Compound & Space group & Case & Method & Result \\
\hline
Mn$_{3}$ZnSeTe$_{3}$ & P3m1 & on the lattice of Cd3ZnSeTe3 & PBEsol+DMFT & largest paramagnetic-state d-shell local moment at long times 4.869 μB; maximum instantaneous local moment of a d shell 4.882 μB \\
FeCo$_{3}$Si$_{2}$ & C2/m & at 2.5 GPa & PBEsol+DMFT & largest paramagnetic-state d-shell local moment at long times 2.161 μB; maximum instantaneous local moment of a d shell 2.465 μB \\
CoNi$_{4}$Al$_{5}$ & P3m1 & -2.4% biaxial strain in the (0001) plane & PBEsol+DMFT & largest paramagnetic-state d-shell local moment at long times 0.504 μB; maximum instantaneous local moment of a d shell 1.494 μB; QP mass enhancement 1.567 \\
V$_{4}$Nb$_{2}$MoWSe$_{16}$ & Amm2 & - & PBEsol+DMFT & largest paramagnetic-state d-shell local moment at long times 0.737 μB; maximum instantaneous local moment of a d shell 1.929 μB; QP mass enhancement 1.583 \\
Al$_{5}$RhPt$_{2}$ & P3m1 & - & PBEsol+DMFT & largest paramagnetic-state d-shell local moment at long times 0.083 μB; maximum instantaneous local moment of a d shell 1.144 μB; QP mass enhancement 1.043 \\
CuAlF$_{6}$ & P$\bar{3}$ & - & PBEsol+DMFT & largest paramagnetic-state d-shell local moment at long times 1.797 μB; maximum instantaneous local moment of a d shell 1.845 μB \\
Y$_{3}$Ru$_{2}$Au & P4/mmm & - & PBEsol+DMFT & largest paramagnetic-state d-shell local moment at long times 0.077 μB; maximum instantaneous local moment of a d shell 1.450 μB; QP mass enhancement 1.080 \\
VNi$_{2}$Te$_{6}$ & C2/m & - & PBEsol+DMFT & largest paramagnetic-state d-shell local moment at long times 2.050 μB; maximum instantaneous local moment of a d shell 2.553 μB \\
hexagonal Mn5Ge3 & P63/mcm & +1.2% biaxial strain in the (0001) plane & PBEsol+DMFT & largest paramagnetic-state d-shell local moment at long times 2.932 μB; maximum instantaneous local moment of a d shell 3.238 μB \\
TiMnIrPt & Pmmm & - & PBEsol+DMFT & largest paramagnetic-state d-shell local moment at long times 2.908 μB; maximum instantaneous local moment of a d shell 3.241 μB \\
CaCu$_{2}$O$_{3}$ & Pmmn & - & PBEsol+DMFT & largest paramagnetic-state d-shell local moment at long times 0.821 μB; maximum instantaneous local moment of a d shell 0.930 μB \\
TiTe3 & P21/m & - & PBEsol+DMFT & largest paramagnetic-state d-shell local moment at long times 0.043 μB; maximum instantaneous local moment of a d shell 1.588 μB; QP mass enhancement 1.069 \\
CoPt$_{2}$Pd & P4/mmm & on the lattice of CoPt2Ni & PBEsol+DMFT & largest paramagnetic-state d-shell local moment at long times 0.988 μB; maximum instantaneous local moment of a d shell 1.665 μB; QP mass enhancement 1.849 \\
TiRuAl$_{3}$ & P3m1 & - & PBEsol+DMFT & largest paramagnetic-state d-shell local moment at long times 0.158 μB; maximum instantaneous local moment of a d shell 1.639 μB; QP mass enhancement 1.145 \\
Ti$_{3}$Sn & Pm$\bar{3}$m & - & PBEsol+DMFT & largest paramagnetic-state d-shell local moment at long times 0.373 μB; maximum instantaneous local moment of a d shell 1.699 μB; QP mass enhancement 1.352 \\
VMoS$_{3}$Se & P3m1 & - & PBEsol+DMFT & largest paramagnetic-state d-shell local moment at long times 0.555 μB; maximum instantaneous local moment of a d shell 1.834 μB; QP mass enhancement 1.546 \\